When Hf2TaVCr8 (P-4m2) is calculated with AM05, the density of states within about 0.4 eV of the Fermi level is 0.798 states/eV per atom.